We ran HSE06 on tetragonal CaLuSSe [P4mm] and found that its mean density of states in a window of roughly ±0.2 eV centred on EF is 0.242 states/eV per atom.
We ran PET-MAD-S 1.6 (machine-learned potential) on cubic N2Pt [Pa-3] (-1.6% (001) biaxial strain) and found that its volume is 9.1 Å³ per atom.
When monoclinic OSY [C2/m] (Cm site ordering, fraction of unlike pairs = 54%) is calculated with SevenNet-0 (machine-learned potential), the volume is 17.7 Å³ per atom.
When monoclinic Ca2CoO3 [C2/m] is calculated with rigid-ion Morse (force field) (remark: not the ground state), the GH is 66.08 GPa, the VRH Young's modulus is 168.6 GPa, the highest zone-center phonon frequency of the computed cell is 633.8 1/cm, the ν (Hill average) is 0.275, the longitudinal sound speed in the polycrystalline material is 7.136 km s⁻¹ and the polycrystalline shear wave velocity is 3.973 km s⁻¹.